Simulation summary

PBEsol run on monoclinic InGaO3 (C2/m) finished: mean distance from Ga to its 4 nearest neighbours = 1.862 Å